At the r2SCAN+rVV10//rev-vdW-DF2 level, Mo((CH3)3CN)(N(CH3)2) adsorbed on Si-terminated tetragonal MoSi2(112) (remark: the same calculation in rev-vdW-DF2 missed its lab check) shows a formation energy relative to Mo(s), CH4(g), NH3(g) and H2(g) of 2.99 eV.
At the GGA-PBEsol level, a 4-atom Ta cluster on bare cubic TaN(100), distorted (lowest flat-lying form) (remark: a soft, vacancy-free slab, unlike the real crystal) shows a shortest Ta-Ta bond length in the cluster of 2.62 angstrom, a minimum distance to surface N atoms of 2.01 angstrom, a sum of the Bader charges of the cluster atoms of 1.09 e, a cluster-projected net spin moment, Hirshfeld scheme of 0.0 Bohr magnetons and an E_adh (vs. isolated cluster at its as-adsorbed geometry, positive if bound) of 14.26 eV.
According to r²SCAN, a single Cl-for-O substitution in an amorphous oxide with cation composition In:Ga:Zn = 1:3:6 (charge -1, as a chloride ion, with two electrons trapped near it, with Cl bonded to Zn at 2.28 Å, Zn at 2.56 Å, Zn at 2.63 Å, Zn at 2.71 Å) (remark: a learned potential made the glass; in a larger cell the conduction band may take its electrons) has a harmonic wavenumber of the highest localised defect vibration (host immobilised) of 241 cm^-1 and a q_Bader of that Cl of -0.66 e.
At the r2SCAN ΔSCF on r2SCAN+rVV10 geometries level, a C atom (in C9H22N3, which has no bond to the surface; bonded to H, N and 2 C; one of 2 alike) of reacted N,N'-diisopropyl-N'',N''-dimethylguanidine (turned into C9H22N3 (with H from the slab, with no bond to the surface)) on α-cristobalite SiO2(101) with 4.9 single silanols per nm² (coverage 0.61 per nm²) (remark: not checked against measurements; other products may be lower) shows a core-level C 1s binding-energy shift (relative to C bonded to H, N and 2 C in gaseous Hguan, 1.45, 1.52 and 1.53 Å from its heavy neighbours) of 1.32 eV, an initial-state part of the C 1s shift (relative to C bonded to H, N and 2 C in gaseous Hguan, 1.45, 1.52 and 1.53 Å from its heavy neighbours) of 1.79 eV and a final-state (screening) part of the C 1s shift (relative to C bonded to H, N and 2 C in gaseous Hguan, 1.45, 1.52 and 1.53 Å from its heavy neighbours) of -0.47 eV.
At the r²SCAN level, Nb on Hf's site next to a vacancy of O in monoclinic HfO2 (P21/c) (on the O site with 4 Hf neighbours at a mean 2.20 Å, net spin 0 μB at charge +1 and 1 μB at charge 0) (remark: such energies were too low in their lab check) shows a vertical photoluminescence energy for electron capture at charge +1 of 0.62 eV and a vertical electron photoionization energy of the defect in charge state 0 of 2.20 eV.
At the r2SCAN + spin-orbit coupling level, hexagonal LaCu2 (No. 191) (remark: not checked against measurements) shows a (ħω_p,a)² of 31.6 eV² and a square of the intraband plasma energy along the c axis of 19.1 eV².
According to rev-vdW-DF2, the surface step BH2OC(CH3)(CHC(CH3)(O))* → BHOC(CH3)(CHC(CH3)(O))* + H* on the Mo(110) surface has a B-H bond length in the transition state (breaking bond) of 1.69 angstrom, a ν‡ (magnitude of the imaginary frequency, fixed slab) of 463 cm^-1, a net adsorbate charge at the transition state from Bader analysis of -1.83 e and a change in forward activation energy on including zero-point energy of -0.11 eV.
According to LAK on r2SCAN geometries, zinc-blende SiC (3C, F-43m) containing 7.6×10²⁰ Bi atoms/cm³ in place of 1.56% of the Si atoms (periodically repeated neutral dopants, lattice constants fixed at the undoped r2SCAN values, no SOC) (remark: the same calculation in HSE06 missed its lab check) has a rigid-band electron optical effective mass of the undoped host at equal carrier density of 0.352 mₑ and an unscreened plasma frequency ħω_p (rigid-band model of the undoped host, same electron density) of 1.72 eV.
According to B2GP-PLYP-D3(BJ)//ωB97X-D3(BJ), the gas-phase dissociative electron attachment e⁻ + GeMe3(acac) → GeMe2(acac)⁻ (rearranged) + CH3 (acac: acetylacetonato) (remark: not checked against measurements) has a 0 K thermochemical limit for the reaction of 1.17 eV.
At the ωB97M-V//ωB97X-D3(BJ) level, the reaction TiCl3I⁺(g) → TiCl3(g) + I⁺(g) (remark: not checked against measurements; unsure, as CCSD(T) disagrees; includes a large, rough spin-orbit shift) shows an energy of dissociation at 0 K of 2.68 eV.
According to HSE, N on O's site in anatase TiO2 (I41/amd) (charge +2, spin 1/2, about Cs symmetry, nucleus: Ti with 5 O at 1.84 to 1.96 Å and 1 N at 2.08 Å, 2.08 Å from the atom with the most spin) (remark: this charge is never the stable one) has an A_iso(⁴⁷Ti) of 2.44 MHz, a ⁴⁷Ti anisotropic hyperfine coupling b (A∥ = a + 2b) of 0.20 MHz, a C_Q(⁴⁷Ti) of 36.0 MHz, an electric field gradient asymmetry parameter of 0.33, an atomic spin population (Voronoi partitioning) of -0.009 electrons and a l = 0 projected spin population in the atom's PAW sphere of -0.001 electrons.
According to r²SCAN, Te-doped GaAs (F-43m, 6.9×10²⁰ cm⁻³, 3.12% of As sites substituted) (neutral dopants in a periodic supercell, undoped r2SCAN lattice parameters) (remark: not checked against measurements; rough, as the carriers share unlike valleys) has a calculated band gap change due to dopant-induced lattice strain alone of -0.115 eV.
According to r²SCAN, ThCr2Si2-type BaNi2As2 (r2SCAN-relaxed structure) has a ρλ along the a axis at constant λ of 8.96 ×10⁻¹⁶ Ω m², a ρ₀λ product along c (constant mean free path approximation) of 29.5 ×10⁻¹⁶ Ω m² and a resistivity scaling figure of merit ρλ (constant-λ approximation, from orientation-averaged σ) of 11.7 ×10⁻¹⁶ Ω m².
According to transition-state theory with Eckart tunneling on r2SCAN-D4//ωB97X-D3(BJ), the gas-phase reaction of Ru(CO)4 with H2O giving the oxidative-addition product RuH(OH)(CO)4 (remark: the same calculation in ωB97M-V missed its lab check on rates; may be far slower at low pressure) has a log₁₀ of the rate coefficient in cm³ molecule⁻¹ s⁻¹ at 100 °C in the high-pressure limit of -22.2, a log₁₀ of the rate coefficient in cm³ molecule⁻¹ s⁻¹ at 200 °C in the high-pressure limit of -20.4, a log₁₀ of the rate coefficient in cm³ molecule⁻¹ s⁻¹ at 300 °C in the high-pressure limit of -19.2 and a log₁₀ of the rate coefficient in cm³ molecule⁻¹ s⁻¹ at 400 °C in the high-pressure limit of -18.2.
According to transition-state theory on optB88-vdW//r2SCAN+rVV10, methoxo(methyl)bis(methylcyclopentadienyl)hafnium adsorbed on a full inhibitor layer of (dimethylamino)trimethylsilane (bound by SiMe3(NMe2) → SiC5H14N* + ½ H2; 2.0 per nm²) on bare W(110) (1.48 nm² cell, gas at 10 Pa) (remark: not checked against measurements; with estimated vibrations) has a common logarithm of the fraction of sites occupied by the intact molecule at equilibrium at 250 °C, disregarding reactions of -8.2.
According to r2SCAN+rVV10, a gain peak (mostly the antisymmetric deformation of CH3 bonded to C) in the infrared difference spectrum (after less before, reacting groups only, field normal to the surface, 20 cm-1 line width) of the step O-H* + Hf(NEtMe)4 → O-Hf(NEtMe)3* + HNEtMe on Si(100)-(2×1), with one OH and one H on each dimer, and every OH on the same side of the row (1.2 nm² cell) (remark: not checked against measurements; this method's intensities are noisy on Si and Ge, and weak ones by twofold or more; the product may have lower forms) has an IR band strength gained per cell, quoted for a single line with the same peak height of 10 km/mol.
According to rev-vdW-DF2, monolayer InSe on a polar monolayer of α-In2Se3 (1×1 on 1×1 cells, the polar layer strained to fit, the polar layer's dipole towards InSe, which lies on its fourfold side) (remark: not checked against measurements) has an energy of the valence band top measured from the vacuum level above of -5.285 eV and a conduction band edge E_c relative to the vacuum level on the upper side of -4.869 eV.
According to HSE06 on r2SCAN geometries, an O atom (bonded to 2 In and 1 Zn; 3.33 Å from the defect) at interstitial H (charge +1; as a hydroxyl; nearest metals In at 2.4 Å, In at 2.5 Å, Ga at 2.6 Å, In at 2.8 Å and In at 3.0 Å) in amorphous In-Ga-Zn oxide (In:Ga:Zn = 2:1:1) (remark: such values missed their lab check; a learned potential made the glass) has a C_Q (e²qQ/h) of ¹⁷O of 4.65 MHz.
According to optB88-vdW on rev-vdW-DF2 geometries, an ordered monolayer of the phosphonic acid C4H11O3P (R-PO(OH)2 → RPO3* + H2, R = butyl) on bare TiN(100) (4.48 molecules per nm², 2 per cell) (remark: not checked against measurements; noisy by about 0.05 eV) has a Φ_bare of 3.18 eV.
According to PBEsol ΔSCF on r2SCAN geometries, a palladium substitutional on tin (PdSn) in rutile tin dioxide (No. 136) (charge 0, atom: Sn with 6 O at 2.05 to 2.07 Å, 3.2 Å from the defect) (remark: such values missed their lab check, which had only other elements) has a Sn 3d core-level binding energy shift from the defect-free crystal of -0.10 eV.
According to HSE06 on r2SCAN geometries, a hydroxyl's O at interstitial H (charge -1; with two electrons trapped on metals) in amorphous In-Ga-Zn-O (In:Ga:Zn = 2:1:2) (remark: such values missed their lab check; a learned potential made the glass; most sites may ionize in a larger cell; some sites aren't minima in HSE06; most sites include a lasting rearrangement of the glass; most sites are probably less stable than at charge +1) has an absolute value of C_Q(¹⁷O), averaged over 16 sites of 5.30 MHz, a min abs(C_Q) of ¹⁷O over 16 sites of 3.77 MHz, a highest absolute value of C_Q(¹⁷O) across 16 sites of 6.87 MHz, a 1σ width of the distribution of oxygen-17 quadrupolar coupling (C_Q) magnitudes over 16 sites of 1.03 MHz, a mean absolute ¹⁷O NQCC (C_Q) for the 3 sites with a first coordination shell of 2 In and 1 Zn of 5.28 MHz and a mean absolute ¹⁷O NQCC (C_Q) for the 3 sites with a first coordination shell of 1 In and 1 Zn of 5.60 MHz.
At the rev-vdW-DF2 level, C adlayer on the Si-terminated C54 TiSi2(111) surface (supercell area of 1.36 nm²) shows a work function at a coverage of 0.7 per nm² of 4.70 eV, an average Bader charge per adsorbate at a coverage of 0.7 nm⁻² of -2.24 e, a work function at a coverage of 4.4 per nm² of 4.83 eV and an average Bader charge per adsorbate at a coverage of 4.4 nm⁻² of -2.24 e.
At the r2SCAN+rVV10 on rev-vdW-DF2 geometries level, an ordered monolayer of the thiol C11H24OS (R-SH → RS* + H*, R = 11-hydroxyundecyl, H* on a surface anion) on unfunctionalized Cu2O(111) (remark: not checked against measurements; a non-stoichiometric surface may be more stable; a small difference, which magnifies errors; at one density or more, the molecules pull a cation off the surface, and may etch it; at one density or more, includes a rearrangement of the surface) shows a ΔE_rxn per additional molecule for a coverage change from 3.23 to 4.84 nm⁻² (exothermic if negative) of -2.9 eV.
According to RPBE, B at the Σ5 [001] symmetric tilt grain boundary with (210) boundary plane in fcc Rh (1.24 solute atoms/nm²) (remark: the same calculation in r2SCAN missed its lab check) has an E_seg at the most stable site (reference: most stable site in bulk Rh, negative = bound) of -1.04 eV.